{"formula": "Ge4Se3Te", "sg": "No. 160", "xc": "PET-MAD-S 1.6 (machine-learned potential)", "C11 [GPa]": 36.47, "C12 [GPa]": 57.38, "C13 [GPa]": 4.38, "C33 [GPa]": 30.73, "C44 [GPa]": 12.53}
{"formula": "In2CrO6", "sg": "No. 121", "case": "fixed In2MoO6 cell", "xc": "MACE-MPA-0 (machine-learned potential)", "C11 [GPa]": 137.0, "C12 [GPa]": 91.51, "C13 [GPa]": 63.84, "C33 [GPa]": 161.6, "C44 [GPa]": -5.96}
{"formula": "BaMnP", "sg": "No. 129", "xc": "SevenNet-0 (machine-learned potential)", "C11 [GPa]": 71.43, "C12 [GPa]": 20.77, "C13 [GPa]": 2.30, "C33 [GPa]": 7.61, "C44 [GPa]": -0.09}
{"formula": "Ti", "sg": "Im-3m", "xc": "r²SCAN", "remark": "doubtful: the cell is unstable against strain in DFT", "C11 [GPa]": 86.95, "C12 [GPa]": 123.2, "C44 [GPa]": 43.11}
{"formula": "Au9InSn2", "sg": "No. 123", "xc": "PET-OMat-S (machine-learned potential)", "C11 [GPa]": 95.97, "C12 [GPa]": 87.33, "C13 [GPa]": 83.87, "C33 [GPa]": 83.34, "C44 [GPa]": -14.76}
{"formula": "ScBN2", "sg": "No. 156", "xc": "GGA-PBEsol", "remark": "doubtful: the cell is unstable against strain in DFT", "C11 [GPa]": -222.2, "C12 [GPa]": 535.2, "C13 [GPa]": 150.1, "C33 [GPa]": 415.3, "C44 [GPa]": -124.9}
{"formula": "NiCu4In3", "sg": "No. 156", "xc": "MACE-MPA-0 (machine-learned potential)", "remark": "doubtful: it relaxed to a cell whose proportions differ from the given one's by over 8%", "C11 [GPa]": 61.85, "C12 [GPa]": 63.36, "C13 [GPa]": 72.16, "C33 [GPa]": 103.0, "C44 [GPa]": -5.94}
{"formula": "NaIn3P2Te2", "sg": "No. 115", "xc": "GGA-PBEsol", "remark": "doubtful: the cell is unstable against strain in DFT", "C11 [GPa]": 73.96, "C12 [GPa]": 14.81, "C13 [GPa]": 29.39, "C33 [GPa]": 58.43, "C44 [GPa]": -7.43}
{"formula": "NbIr2Al", "sg": "No. 225", "xc": "PET-OMAD-S (machine-learned potential)", "C11 [GPa]": 22.53, "C12 [GPa]": 342.8, "C44 [GPa]": -58.00}
{"formula": "Cu3Bi", "sg": "No. 194", "xc": "PET-OMAD-S (machine-learned potential)", "C11 [GPa]": 88.84, "C12 [GPa]": 95.72, "C13 [GPa]": 82.49, "C33 [GPa]": 155.2, "C44 [GPa]": 30.82}
{"formula": "LaLiF4", "sg": "P4/mmm", "xc": "GGA-PBEsol", "remark": "doubtful: the cell is unstable against strain in DFT", "C11 [GPa]": 136.6, "C12 [GPa]": 50.43, "C13 [GPa]": 23.30, "C33 [GPa]": 118.2, "C44 [GPa]": -337.0}
{"formula": "Ru5Mo3", "sg": "No. 123", "xc": "HSEsol", "remark": "doubtful: the cell is unstable against strain in DFT", "C11 [GPa]": 371.7, "C12 [GPa]": 378.8, "C13 [GPa]": 220.6, "C33 [GPa]": 404.7, "C44 [GPa]": 133.4}